First-principles data

Within r2SCAN meta-GGA, an O atom (bonded to 1 In, 1 Ga and 1 Zn; 3.24 Å from the defect) at interstitial H (charge +1; as a hydroxyl; nearest metals Ga at 2.4 Å, Ga at 2.5 Å, Zn at 2.9 Å, Zn at 3.1 Å and Ga at 3.2 Å) in a-InGaZnO4 (low density, 5.24 g/cc) (remark: such values missed their lab check; a learned potential made the glass) is found to have a ¹⁷O quadrupolar coupling constant C_Q of 5.16 MHz and an electric field gradient asymmetry parameter of 0.39.